Task: estimate the HSE06-D3(BJ)//r2SCAN+rVV10 result for the etch step (*Si)3Si• + SF6(g) → (*Si)3SiF + SF5(g) (the dangling bond taking F from SF6) on Si(111), with one H on each top Si atom (1.15 nm² cell) (remark: not checked against measurements).
Answer: adsorption energy before reaction (negative if bound) -0.19 eV, reaction energy (from the separated reactants to the separated products) -1.35 eV, reaction energy (from the separated reactants to the adsorbed products, before desorption) -1.60 eV and desorption energy of the gaseous product 0.25 eV

Task: estimate the r2SCAN+rVV10 result for the reaction O-H* + AlMe2(OiPr) → O-AlMe2* + iPrOH (first ligand exchange) on α-cristobalite SiO$_{2}$(101) slab with 4.9 single Si–OH groups per square nanometer of surface (periodic cell with a 1.63 nm² cross section) (remark: not checked against measurements).
Answer: adsorption energy before reaction (negative if bound) -1.67 eV, reaction energy (from the separated reactants to the separated products) -0.83 eV, reaction energy (from the separated reactants to the separated products, at the best site found) -1.17 eV, reaction energy (from the separated reactants to the adsorbed products, before desorption) -2.23 eV and desorption energy of the gaseous product 1.40 eV